First-principles data

Task: estimate the PBE result for tetragonal Ag2ReTcO8 (I-4).
Answer: polycrystalline transverse sound velocity 0.872 km s⁻¹ and Debye temperature from elastic wave velocities 120.0 K

Q: What does PBEsol give for monoclinic LaBr2Cl (Pm)?
A: The polycrystalline transverse sound velocity is 1.878 km s⁻¹ and the Debye temperature from elastic wave velocities is 203.5 K.

Task: estimate the PET-OMat-S (machine-learned potential) result for In12P6As3Bi2Sb (P1).
Answer: polycrystalline transverse sound velocity 2.073 km s⁻¹ and Debye temperature from elastic wave velocities 221.1 K

Task: estimate the SevenNet-0+D3(BJ) (machine-learned potential) result for triclinic TaNb5O15 (P1).
Answer: polycrystalline transverse sound velocity 2.884 km s⁻¹ and Debye temperature from elastic wave velocities 406.1 K

Task: estimate the SevenNet-l3i5 (machine-learned potential) result for monoclinic Ge2Sn3SiN8 (C2).
Answer: polycrystalline transverse sound velocity 3.203 km s⁻¹ and Debye temperature from elastic wave velocities 451.5 K